{"formula": "cubic Cu", "sg": "No. 225", "case": "step kink (step edge ∥ [1-10]) on the (110) surface, non-reconstructed (10 11 -2) vicinal slab, 10.1 Å kink separation, 9.4 Å terrace width, mean for 11-coordinate copper atoms counting bonds up to 3.03 Å", "xc": "PBEsol", "outward displacement from the bulk position normal to the vicinal surface [Å]": 0.04, "average bond length change relative to bulk [%]": -0.4, "ε_d − E_F (occupied states only) [eV]": -2.82}
{"formula": "AlSb", "sg": "F-43m", "case": "(111) surface, 21.4 Å slab, relaxed in the 1×1 cell, cut between atomic planes 2.67 Å apart, with Al outermost on one side and Sb on the other, on the side cut with Sb outermost, for the Al atom 0.79 Å below the outermost atom", "xc": "r²SCAN", "remark": "the clean faces are a reconstruction, which may need heat to form; may depend on the slab's thickness", "outward relaxation relative to the bulk-terminated position [Å]": 0.03, "magnitude of the lateral shift from the unrelaxed bulk position [Å]": 0.00, "Bader charge [e]": 1.73, "nearest Al–Sb separation [Å]": 2.642, "site-resolved magnetic moment [μ_B]": 0.01}
{"formula": "orthorhombic HfO2", "sg": "No. 29", "case": "(010) face, polar orthorhombic structure, axes b < c < a, 20.1 Å slab, relaxed in the 1×1 cell, cut between atomic planes 0.71 Å apart, with O outermost on both sides, for the O atom 2.41 Å below the outermost atom", "xc": "r²SCAN", "outward relaxation relative to the bulk-terminated position [Å]": -0.13, "magnitude of the lateral shift from the unrelaxed bulk position [Å]": 0.10, "Bader charge [e]": -1.31, "nearest O–Hf separation [Å]": 2.073}
{"formula": "orthorhombic NiAl3", "sg": "No. 62", "case": "(001) face, cementite-type structure, axes c < a < b, 19.0 Å slab, relaxed in the 1×1 cell, cut between atomic planes 1.10 Å apart, with Al outermost on both sides, for the Ni atom 0.79 Å below the outermost atom", "xc": "r²SCAN", "outward relaxation relative to the bulk-terminated position [Å]": -0.14, "magnitude of the lateral shift from the unrelaxed bulk position [Å]": 0.01, "Bader charge [e]": -3.60, "nearest Ni–Al separation [Å]": 2.34}